Formula; Space group; System; Functional; Remark; ²⁹Si isotropic hyperfine coupling constant [MHz]; Axial spin-dipolar term b of the ²⁹Si A-tensor (A∥ = a_iso + 2b) [MHz]
diamond cubic Si; -; Cl_i defect, charge 0, spin 1/2, about C2 symmetry, nucleus: Si with 4 Si at 2.33 to 2.36 Å, 5.51 Å from the atom with the most spin, mean of 4 alike; DFT-HSE06; "the cell is far too small for this state; sensitive to the k-mesh; the isotropic part lacks core polarization"; -14.2; -0.45
4H-SiC; P63mc, No. 186; (Al_Si–Cl_C) defect complex, 4H polytype, charge +1, spin 1/2, on the hexagonal site of C and the hexagonal site of Si, about Cs symmetry, nucleus: Si with 3 C at 1.83 Å, 1 Cl at 2.48 Å and 3 Si at 2.62 to 2.64 Å, with the most spin; PBEsol on HSE06 geometries; the isotropic part lacks core polarization; -82.8; -35.8